Simulation summary

crystal, space group, system, theory, remark, average volume per atom [Å^3/atom]
Y2Fe2AlSb, Amm2, -, r2SCAN, doubtful, 20.8
LuLaRu6Si4, P6/mmm, under 3 GPa pressure, PBE, -, 16.2